Calculated properties

With PBE+D3(BJ), we obtain for WMoN2F2 (P-6m2, hexagonal) a density of states within about 0.2 eV of the Fermi level of 1.248 states/eV per atom.

With GFN1-xTB (tight binding), we obtain for Co3NiSi8 (Pm-3m, cubic) (+1% uniaxial strain along [110]) a volume of 13.9 Å³/atom.

With HSE06@PBE, we obtain for HfSnS4 (Imma) a calculated smallest direct gap of 1.172 eV.

Calculations on Ga2AlB3N6 (R3, rhombohedral) (at 3 GPa) with rev-vdW-DF2 yield a hole mass (harmonic mean over directions) of 1.123 m_e.

Calculations on Mg2ZnO3 (P-3m1) (+0.5% biaxial strain in the (11-20) plane) with DFT-PBEsol yield a lowest optical phonon at the zone centre (negative if imaginary) of 137.0 cm⁻¹ and a mean electronic relative permittivity of 3.733.

Calculations on Co2GaAlO5 (P63/mmc, hexagonal) with DFT-r2SCAN yield a largest spin moment on one atom of 2.620 μB.

Calculations on TaZrC2 (R-3m) with DFT-PBEsol yield an elastic Debye temperature of 642.3 K.

With PET-OMat-S (machine-learned potential), we obtain for an ultrathin sheet of SnSeTe (remark: without LO-TO splitting) a highest zone-center phonon of 188 cm-1.

With MACE-MPA-0 (machine-learned potential), we obtain for SnReS3Se (P3m1, trigonal) (remark: doubtful: it includes the strain energy of another functional's geometry) a formation energy of -0.08 eV/atom.

With rev-vdW-DF2, we obtain for CdSiSe2 (P-6m2, hexagonal) (remark: doubtful) a density of states within about 0.2 eV of the Fermi level of 0.086 states/eV per atom.

With HSE06@PBE, we obtain for an ultrathin sheet of MoSTe (-2% biaxial strain in its plane) a calculated smallest direct gap of 2.143 eV.

Calculations on BaSeO4 (barium selenate) (F-43m, cubic) with HSE06@PBE yield a calculated smallest direct gap of 5.245 eV.

Calculations on Ti3VO8 (P-4m2, tetragonal) (at 2.5 GPa) with DFT-PBEsol yield a density of states within about 0.4 eV of the Fermi level of 0.243 states/eV per atom, a spin polarisation near the Fermi level of 82.43 % and a largest spin moment on one atom of 0.919 μB.

With PET-OMAD-S+D3(BJ) (machine-learned potential), we obtain for Zr3N2O3 (Cmc21, orthorhombic) (-2.25% biaxial strain in the (001) plane) a volume of 13.5 Å³/atom.

With vdW-DF-C09, we obtain for YSc2Al2N5 (I4mm) a calculated smallest direct gap of 0.415 eV.

Calculations on WNi (P4/mmm, tetragonal) with DFT-PBEsol yield a density of states within about 0.2 eV of the Fermi level of 0.907 states/eV per atom and a mean Fermi velocity of 4.220 10⁵ m/s.

In the lab, ZnLa (Pm-3m) shows a band gap of 0 eV (B2, a metal, no gap). Calculations on B2 ZnLa with DFT-PBEsol yield a calculated band gap of 0.00 eV.

Calculations on Sr2ZrRuO6 (C2/m, monoclinic) (-0.75% uniaxial strain along [100]) with DFT-PBEsol yield a volume of 12.8 Å³/atom.

With DFT-PBE, we obtain for ZrTaSi4 (F222, orthorhombic) (+2% uniaxial strain along [001]) a density of states within about 0.2 eV of the Fermi level of 0.238 states/eV per atom, an energy relative to the unstrained cell of 6.438 meV/atom and a uniaxial stress, positive in tension of 6.489 GPa.

Calculations on Ti4CN3 (Pm-3m, cubic) with PET-MAD-S 1.6 (machine-learned potential) yield a lowest optical phonon at the zone centre (negative if imaginary) of 216.5 cm⁻¹.

Calculations on Fe3Ir3AsP2 (Pm, monoclinic) with MACE-MPA-0 (machine-learned potential) yield a volume of 13.3 Å³/atom.

With DFT-PBEsol, we obtain for a sheet of As2S3 an electron effective mass of 0.89 m_e.

With DFT-r2SCAN, we obtain for SbVNbO6 (P-1) a largest spin moment on one atom of 1.020 μB.

Calculations on PdAu (R-3m, rhombohedral) (+1.2% biaxial strain in the (10-10) plane) with DFT-PBE yield a volume of 16.8 Å³/atom.

Calculations on In7AlAs8 (Pmm2, orthorhombic) (+1.5% biaxial strain in the (001) plane) with DFT-r2SCAN yield a volume of 28.1 Å³/atom.

Calculations on Ta2VSi3C6 (P3m1, trigonal) with r²SCAN+D3(BJ)+SOC yield a calculated band gap of 0.00 eV.

Calculations on Y2Ru3Ni (R-3m, rhombohedral) (+3% biaxial strain in the (11-20) plane) with DFT-PBE yield a calculated band gap of 0.00 eV.

Calculations on LaCeNiO4 (I4mm, tetragonal) (+1.5% biaxial strain in the (001) plane) with DFT-PBE (remark: doubtful) yield a volume of 13.4 Å³/atom.

With LAK, we obtain for GeSi7 (R3m, rhombohedral) (+3% uniaxial strain along [0001]) an electron effective mass of 0.30 m_e.

Calculations on TeMoO6 (P4/mbm, tetragonal) (at 15 GPa) with DFT-r2SCAN yield a volume of 11.8 Å³/atom.

Calculations on TaW2 (Fmmm, orthorhombic) (+2.4% biaxial strain in the (001) plane, other dimensions held) with EAM (force field) (remark: without LO-TO splitting) yield a highest zone-center phonon of 188 cm-1.

With SevenNet-0+D3(BJ) (machine-learned potential), we obtain for Hf2ZrS6 (R-3, rhombohedral) (+1% biaxial strain in the (0001) plane) a volume of 21.8 Å³/atom.